First-principles data

## hexagonal LiScBe4 in P-6m2
a learned potential, on a structure that the potential relaxed and DFT didn't results
volume of the MLFF-optimized structure without DFT optimization: 11.26 Å3/atom
MLFF formation energy E_form of the MLFF-optimised structure without DFT re-optimisation: -0.008 eV atom⁻¹
ΔE_MLIP vs. competing phases (MLIP-relaxed, not DFT-relaxed): 145 meV/atom

## orthorhombic AgZn5 in Cmmm
DFT (r2SCAN) results
atomic volume: 14.7 Å3/atom

## double perovskite Cs2NaCeCl6
the free ion's multiplets results
300 K effective moment of the f-block ion in the free-ion limit: 2.6 μB

## tetragonal Tl2I3Br in P4/nmm
r2SCAN, of the electrons alone, at long wavelengths results
birefringence δ: 0.956
RI: 2.487

## cubic KBaIrH6 in F-43m
DFT (r2SCAN) results
atomic volume: 14.3 Å3/atom

## rhombohedral RbAcO2 in R-3m
DD-r2SCANH with spin-orbit coupling results
DD-r2SCANH minimum direct gap minus fundamental gap: 0.35 eV

## rhombohedral RbLaSe2 in R-3m, temperature: 300
r2SCAN+rVV10 results
max. principal κ_L (300 K, BTE, r2SCAN): 3.71 W m⁻¹ K⁻¹
average lattice thermal conductivity κ_L at 300 K without isotope scattering (Boltzmann transport equation, r2SCAN): 3.16 W m⁻¹ K⁻¹
relative weight of four-phonon processes in the scattering of heat-conducting phonons at 300 K (r2SCAN Boltzmann transport): 11 %
thermal-conductivity-weighted median phonon mean free path at 300 K from r2SCAN BTE calculations: 17.3 nm

## monoclinic PbCu2Te3 in P2_1/m
rev-vdW-DF2 results
atomic volume: 26.4 Å3/atom

## orthorhombic CsF3 in Cmcm
r2SCAN with independent particles and HSE06's gap, at 589 nm results
birefringence Δn at 589 nm for a photon energy below the direct gap: 0.898
n at 589 nm (for ħω < direct E_g): 1.84

## Se2Cl2 in Pcca
PET-MAD, harmonic (on a structure that the potential relaxed and DFT didn't) results
MLIP-predicted lowest ω_opt(Γ) (< 0 if imaginary): 17 cm-1
highest Γ-point phonon frequency without LO-TO splitting (machine-learning potential): 361 cm-1
phonon ω_min over cell-doubling q (ML potential, < 0 if imaginary): 13 cm-1
wavenumber of the largest imaginary mode from a machine-learned force field (written as negative, 0 if absent): 0 cm-1
MLIP maximum phonon frequency: 364 cm-1
first moment of the normalised phonon DOS from a machine-learned potential: 133 cm-1

## hexagonal CuRhO2 in P6_3/mmc
DFT (r2SCAN) results
Debye sound velocity: 2.90 km/s
maximum speed of sound in any direction: 7.80 km/s
minimum sound velocity over all directions: 1.94 km/s
longitudinal acoustic impedance of the polycrystalline aggregate: 41.8 MRayl
Cahill–Watson–Pohl κ_L,min at T = 300 K: 1.03 W m⁻¹ K⁻¹

## tetragonal Pd4AgCdP in P4/mmm
DFT-PBEsol results
square-wire resistivity ρ (w = 8 nm, T = 300 K): 27.5 uOhm cm